{"compound": "amorphous indium gallium zinc oxide (In:Ga:Zn = 2:3:1 in atomic ratio) with interstitial oxygen", "system": "at a site where it rests at charge 0 as a peroxide ion, with O bonded to In at 2.13 Å, In at 2.19 Å, and O bonded to Ga at 2.00 Å, Zn at 2.01 Å", "method": "HISS", "remark": "a learned potential made the glass; not checked against measurements, and a related check on crystals missed; a single hole may be bound too weakly; one site in one model", "effective electron correlation energy (U) [eV]": -1.94}